At the r2SCAN+U level, Mn(HSO4)2 (space group P21/c) shows an unsigned quadrupole coupling constant (QCC) of H of 0.216 MHz, a highest nuclear quadrupole resonance frequency of hydrogen of 0.171 MHz, a zz component of the S electric-field-gradient tensor in its principal axis system of 4.01 ×10²¹ V/m², an EFG asymmetry (S) of 0.22, an unsigned quadrupole coupling constant (QCC) of S of 6.74 MHz and a highest nuclear quadrupole resonance frequency of sulfur of 3.39 MHz. According to DFT-r2SCAN, In2Mg3Pd2 (space group R-3m) has an unsigned quadrupole coupling constant (QCC) of In of 273 MHz and a highest nuclear quadrupole resonance frequency of indium of 45.5 MHz. According to DFT-r2SCAN, GeIn2S4 (space group C2/m) has an unsigned quadrupole coupling constant (QCC) of Ge of 5.33 MHz and a highest nuclear quadrupole resonance frequency of germanium of 0.834 MHz. According to DFT-r2SCAN, CaSc2Zn9 (space group R-3m) has an unsigned quadrupole coupling constant (QCC) of Sc of 4.28 MHz and a highest nuclear quadrupole resonance frequency of scandium of 0.917 MHz. According to r2SCAN+rVV10, Na2C6O6S2Cl4·2H2O (space group P21/c) has an unsigned quadrupole coupling constant (QCC) of S of 3.08 MHz and a highest nuclear quadrupole resonance frequency of sulfur of 1.62 MHz. According to DFT-r2SCAN, MnOS4Zn4 (space group Cm) has an unsigned quadrupole coupling constant (QCC) of O of 2.15 MHz and a highest nuclear quadrupole resonance frequency of oxygen of 0.616 MHz. According to DFT-r2SCAN, GaGd2O7Sb (space group Imma) has an unsigned quadrupole coupling constant (QCC) of Sb of 175 MHz and a highest nuclear quadrupole resonance frequency of antimony of 51.6 MHz. At the DFT-r2SCAN level, Ca8Mg2Ni (space group C2/m) shows an unsigned quadrupole coupling constant (QCC) of Ni of 21.9 MHz and a highest nuclear quadrupole resonance frequency of nickel of 11.1 MHz. At the r2SCAN+rVV10 level, Ag2CdI2Br2 (space group Pmn21) shows an unsigned quadrupole coupling constant (QCC) of Br of 123 MHz and a highest nuclear quadrupole resonance frequency of bromine of 67.2 MHz. At the DFT-r2SCAN level, Cu2MgZn2 (space group R-3m) shows an unsigned quadrupole coupling constant (QCC) of Cu of 7.68 MHz, a highest nuclear quadrupole resonance frequency of copper of 3.84 MHz, a zz component of the Zn electric-field-gradient tensor in its principal axis system of 0.79 ×10²¹ V/m², an EFG asymmetry (Zn) of 0.00, an unsigned quadrupole coupling constant (QCC) of Zn of 2.32 MHz and a highest nuclear quadrupole resonance frequency of zinc of 0.696 MHz. At the DFT-r2SCAN level, GaTaV2 (space group P4/mmm) shows an unsigned quadrupole coupling constant (QCC) of V of 5.01 MHz, a highest nuclear quadrupole resonance frequency of vanadium of 0.978 MHz, a zz component of the Ga electric-field-gradient tensor in its principal axis system of 3.80 ×10²¹ V/m², an EFG asymmetry (Ga) of 0.00, an unsigned quadrupole coupling constant (QCC) of Ga of 15.7 MHz and a highest nuclear quadrupole resonance frequency of gallium of 7.85 MHz. At the DFT-r2SCAN level, Hf2IrTa (space group P4/mmm) shows an unsigned quadrupole coupling constant (QCC) of Ta of 1936 MHz and a highest nuclear quadrupole resonance frequency of tantalum of 415 MHz. According to DFT-r2SCAN, AlNi4Zr5 (space group P4/m) has an unsigned quadrupole coupling constant (QCC) of Al of 2.60 MHz and a highest nuclear quadrupole resonance frequency of aluminum of 0.781 MHz. At the DFT-r2SCAN level, Al4La4O15SrTi (space group Cmmm) shows an unsigned quadrupole coupling constant (QCC) of Ti of 7.50 MHz and a highest nuclear quadrupole resonance frequency of titanium of 1.60 MHz. At the r2SCAN+U+rVV10 level, TlMnGeCl6 (space group P312) shows an unsigned quadrupole coupling constant (QCC) of Cl of 23.7 MHz and a highest nuclear quadrupole resonance frequency of chlorine of 13.0 MHz. According to r2SCAN+rVV10, BiScTe4Tl2 (space group P2/m) has an unsigned quadrupole coupling constant (QCC) of Sc of 1.78 MHz and a highest nuclear quadrupole resonance frequency of scandium of 0.372 MHz.